Computed values

compound & symmetry & theory & splitting of the top two valence bands [eV] \\
\hline
Cu$_{2}$Ta$_{4}$O$_{11}$ & C2/c & r2SCAN & 0.15 \\